DFT results

Within LAK, antiperovskite Ni₃CdN (r2SCAN lattice parameters and atomic positions) is found to have a Fermi velocity averaged over the Fermi surface of 3.68 ×10⁵ m/s.

HfO₂ in the tetragonal P42/nmc structure with Ba replacing 3.12% of the cations, charge-balanced by vacancies on 1.56% of the O sites (in-plane lattice fixed to the polar phase's (001) plane at +2% biaxial strain, most stable orientation of this phase, one Hf₃₁BaO₆₃ special quasirandom structure) was studied in DFT-PBEsol (remark: the same calculation in r2SCAN+rVV10 missed its lab check; the tetragonal cell is distorted, and is tetragonal only on average), where its average clamped static dielectric constant equals 38.7, its static ε_zz at fixed strain, z along the film normal and the fourfold axis normal to z equals 35.4, its lowest principal static dielectric constant at constant strain equals 25.3, its ε_2^S (static, ε_1^S ≤ ε_2^S ≤ ε_3^S, principal values) equals 32.3 and its highest principal static k value at fixed strain equals 58.7.

Within HSE06 + Boltzmann transport with a constant mean free path, the calcium silicide Ca₅Si₃ (I4/mcm) (r2SCAN lattice parameters and atomic positions) (remark: not checked against measurements; the structure isn't fully relaxed; its Fermi surface is small, so slight doping could change this greatly) is found to have a relative resistivity change in a transverse magnetic field (orbital effect, averaged over three axes, B times mean free path of 100 T nm) of 2.5 %, a relative resistivity change in a transverse magnetic field (orbital effect, averaged over three axes, B times mean free path of 1000 T nm) of 140 %, a three-axis-averaged longitudinal orbital magnetoresistance at Bλ = 100 T·nm of 0.40 % and a three-axis-averaged longitudinal orbital magnetoresistance at Bλ = 1000 T·nm of 4.5 %.

H interstitial defect in amorphous In₂O₃ (S7 (180-atom structural model)) was studied in DFT-r2SCAN (remark: a learned potential made the glass; the activation energy is too high, to judge by measurements), where its effective long-range hopping barrier with the deepest site as energy zero, charge +1 equals 1.49 eV.

Within PBEsol + Boltzmann transport with a constant mean free path, face-centered cubic metallic silver (r2SCAN lattice parameters and atomic positions) (remark: the same calculation in r2SCAN missed its lab check) is found to have an ordinary low-field Hall coefficient R_H at 295 K (negative for electrons) of -0.670 ×10⁻¹⁰ m³/C.

Within transition-state theory on HSE06-D3(BJ)//r2SCAN+rVV10, the reaction NH3(g) → NH2* + H* (dissociative adsorption; NH2 goes to the Si adatom and H to the Si rest atom) at an adatom and the nearest rest atom (bare Si and bare Si) on clean Si(111)-2×2 with adatoms (computational cell spanning 1.54 nm^2) (remark: r2SCAN+rVV10 missed its lab check on barriers; a spin crossing wasn't calculated) is found to have a base-10 logarithm of the forward reaction rate (s⁻¹ per vacant site) for the gaseous reactant at 1 Torr and 400 °C of 4.5, a base-10 logarithm of the forward reaction rate (s⁻¹ per vacant site) for the gaseous reactant at 1 Torr and 600 °C of 4.0, a base-10 logarithm of the forward reaction rate (s⁻¹ per vacant site) for the gaseous reactant at 1 Torr and 800 °C of 3.7 and a base-10 logarithm of the forward reaction rate (s⁻¹ per vacant site) for the gaseous reactant at 1 Torr and 1000 °C of 3.5.

CH₃N(CH₃)CH₂C* dissociation to CH₃N(CH₃)CHC* + H* on the NiAl(110) surface exposing both Al and Ni was studied in RPBE//rev-vdW-DF2 (remark: not checked against measurements), where its reaction energy with each species adsorbed separately equals 0.20 eV.

The reaction MoCl5 → MoCl4* + Cl* at a full inhibitor layer of benzotriazole (bound by benzotriazole → C6H5N3*; 2.0 per nm²), less one molecule per cell, on clean (110) surface of molybdenum (1.54 nm² periodic slab model) was studied in optB88-vdW//r2SCAN+rVV10 (remark: not checked against measurements; other bonds change too), where its reaction energy with the products still adsorbed, referenced to the separated reactants equals -6.61 eV.